Simulation summary

intermetallic Mo3Al (space group Pm-3n), unsupported (110) film with a thickness of 0.61 nm, made, [001] transport at 300 K, 7 atomic layers, two Mo-terminated surfaces with an as-cut outer Mo–Al interlayer distance of 0.87 Å / RPBE on rescaled r²SCAN geometries (remark: not checked against measurements; functionals differ widely on its moments) / ballistic conductance per unit width at E − EF = -0.2 eV: 5.42 G₀/nm / ballistic conductance per unit width at E − EF = -0.1 eV: 6.87 G₀/nm / ballistic conductance per unit width at E − EF = +0.1 eV: 8.21 G₀/nm / ballistic conductance per unit width at E − EF = +0.2 eV: 7.19 G₀/nm